Simulation summary

Cs₂CdSnTe₄ in I4̄2m / r²SCAN's bands fitted to HSE06's (with spin-orbit coupling) / HSE06+SOC band gap of the bands used: 1.32 eV
SbAsTe₃ in C2/m / r²SCAN's bands fitted to HSE06's (with spin-orbit coupling) / HSE06+SOC band gap of the bands used: 0.35 eV
Bi₄Te₃Se₃ in R3m / r²SCAN's bands fitted to HSE06's (with spin-orbit coupling) / HSE06+SOC band gap of the bands used: 0.11 eV
InGaSnO₅ in P2/m / r²SCAN's bands fitted to HSE06's (with spin-orbit coupling) / HSE06+SOC band gap of the bands used: 3.26 eV
PtSnSe in P2₁3 / r²SCAN's bands fitted to HSE06's (with spin-orbit coupling) / HSE06+SOC band gap of the bands used: 0.77 eV
aragonite (CaCO₃) / r²SCAN's bands fitted to HSE06's (with spin-orbit coupling) / HSE06+SOC band gap of the bands used: 6.26 eV
K₂Sn₂O₃ in I2₁3 / r²SCAN's bands fitted to HSE06's (with spin-orbit coupling) / HSE06+SOC band gap of the bands used: 1.64 eV
Cu2GaAlS4 in I-4 / r²SCAN's bands fitted to HSE06's (with spin-orbit coupling) / HSE06+SOC band gap of the bands used: 2.60 eV
Li₂MgHfS₄ in I4̄m2 / r²SCAN's bands fitted to HSE06's (with spin-orbit coupling) / HSE06+SOC band gap of the bands used: 1.70 eV
Ge2TeS2 in Cc / r²SCAN's bands fitted to HSE06's (with spin-orbit coupling) / HSE06+SOC band gap of the bands used: 1.81 eV
CuInTe2 in I-42d / r²SCAN's bands fitted to HSE06's (with spin-orbit coupling) / HSE06+SOC band gap of the bands used: 0.81 eV
InTeS in P21, temperature: 900, bands: hse06, carriers: electrons, doping: 19 / r²SCAN's bands fitted to HSE06's (with spin-orbit coupling) / HSE06+SOC band gap of the bands used: 1.23 eV
ZnAl₂O₄ spinel / r²SCAN's bands fitted to HSE06's (with spin-orbit coupling) / HSE06+SOC band gap of the bands used: 5.98 eV
HgZnSeS in R3m / r²SCAN's bands fitted to HSE06's (with spin-orbit coupling) / HSE06+SOC band gap of the bands used: 1.18 eV
InGaN₂ in I4̄2d / r²SCAN's bands fitted to HSE06's (with spin-orbit coupling) / HSE06+SOC band gap of the bands used: 1.50 eV
Ag2MgGeSe4 in I-4 / r²SCAN's bands fitted to HSE06's (with spin-orbit coupling) / HSE06+SOC band gap of the bands used: 1.55 eV